{"compound": "double perovskite Ba₂CdO₆Re", "method": "r²SCAN shifted to the HSE06 gap", "index of refraction n for 589 nm light": 0.59}